Calculated properties

compound & system & theory & remark & TS energy relative to separated reactants [eV] & activation energy E$_{a}$ referenced to the adsorbed state [eV] & transition-state destabilization by the inhibitor (positive if raised), inhibited minus uninhibited surface at their respective best sites [eV] \\
\hline
bare Co(0001) & reaction MoO2Cl2 → MoOCl2* + O* at a full inhibitor layer of acetylacetone (enol) (bound by Hacac → C5H7O2* + ½ H2; 2.7 per nm²), less one molecule per cell,, 1.47 nm² cell & r2SCAN+rVV10 & not checked against measurements; from a constrained structure, not a true saddle & -2.03 & 0.48 & -0.02 \\
bare Ru(0001) & reaction Hf(NEtMe)4 → C12H31HfN4* + H* (by C-H scission; Hf(NEtMe)4 = tetrakis(ethylmethylamido)hafnium) at a full inhibitor layer of butanal (bound by butanal → C4H7O* + ½ H2; 3.8 per nm²), 1.57 nm² cell & rev-vdW-DF2//r2SCAN+rVV10 & not checked against measurements; an unconfirmed saddle; the inhibitors move aside, over an unknown barrier & 0.69 & 1.37 & 3.40 \\